First-principles data

Within r2SCAN+U, tetragonal CaWO4 (114) is found to have a surface energy of 0.69 J/m2. Within r²SCAN, Y15ScAu16 (110) (Fm-3m) is found to have a surface energy of 1.08 J/m2.